DFT results

CCSD(T)//ωB97X-D3(BJ) gives the gas-phase DEA pathway from CHF2OCH3 to the fragment anion OCH3⁻ and its neutral counterpart CHF2 (parent molecule: difluoromethyl methyl ether) (remark: not checked against measurements) a thermochemical threshold at 0 K of 2.80 eV.